Computed values

At the r2SCAN-D4/SMD//B3LYP-D4 with no outer waters level, the aqueous conversion of [SbCl3(H2O)] (seesaw, singlet) to [SbCl3] (trigonal pyramidal, singlet) (balanced by liquid water) (remark: not checked against measurements) shows a standard Gibbs free energy change at 25 °C of -0.1 kJ/mol.
At the one-shot HSE06 on r2SCAN+rVV10 orbitals and geometries level, a free-standing (101) film of 5 cation layers cut from rutile (P42/mnm) TiO2 (bare) (remark: not checked against measurements; the k-mesh can miss a band edge) shows an IP (average of both sides) of 7.61 eV.
According to DFT-r2SCAN, an In atom (bonded to 6 O; to 5 O without the defect; 3.82 Å from the defect) at interstitial H (charge -1; as H on metal; nearest metals In at 1.9 Å, In at 2.0 Å, Ga at 2.6 Å, In at 2.9 Å and Ga at 3.4 Å) in amorphous In-Ga mixed oxide with a molar In-to-Ga ratio of 1:1 (remark: not checked against measurements; a learned potential made the glass; usually not the lowest form at this charge; includes a lasting rearrangement of the glass; without the cell's charged background, about 0.2 eV higher per unit of positive charge; with the core hole its sign may differ) has an initial-state In 1s core-level shift (CLS) from the mean In binding energy in the defect-free film of -0.03 eV and an initial-state In 1s core-level shift (CLS) from the same atom's binding energy in the pristine structure of 0.11 eV.
At the optB88-vdW//r2SCAN+rVV10 level, the reaction Si-H* + MoO2Cl2 → Si-MoO2Cl* + HCl on 4H-SiC(0001) surface with each outermost Si atom capped by a single H (0.98 nm² cell) (remark: not checked against measurements; on the hexagonally stacked one of this polytype's two terraces) shows a ΔE, separated reactants → adsorbed products of 0.96 eV, a reaction energy including product desorption, relative to the separated reactants of 1.23 eV and an energy cost of desorbing the volatile by-product of 0.27 eV.